First-principles data

crystal & symmetry & case & functional & remark & result & experiment \\
\hline
Zr2MoWO10 & Cm & - & DFT-r2SCAN & - & hole eff. mass (directional harmonic avg.) 1.888 m₀ & - \\
rock-salt ZrN & - & - & DFT-PBE & doubtful: it includes the strain energy of another functional's geometry & formation energy from the elements -1.8 eV/atom & formation enthalpy -87 kcal/mol, or -1.89 eV/atom (298 K) \\
VNiSi & F-43m & - & DFT-PBE & - & formation energy from the elements -0.3 eV/atom & - \\
OsSe2(010) slab & Pnnm & 8.9-Å-thick slab & DFT-PBEsol & - & vacuum work function 4.9 eV & - \\
dhcp Co(0001) slab & - & 13.9-Å-thick slab & WC & - & net magnetic moment μ 1.6 μB/atom & - \\
GeSi3 & C2/m & (100) surface, 6.3 Å film, hydrogen-capped & DFT (LDA) & - & slab thickness between the outermost non-H nuclei 3.851 angstrom; shortest distance between non-H atoms 2.330 angstrom & - \\
Ga2Al3P3As2(11-20) slab & R3m & 5.9-Å-thick slab & DFT-PBE & - & computed E_g (direct) 0.465 eV & - \\
Y2ScInN4 & I4/mmm & neutral V_Y, 32-atom supercell & HSE03 & - & computed HOMO-LUMO gap 0.000 eV; maximum local spin moment 0.354 Bohr magnetons & - \\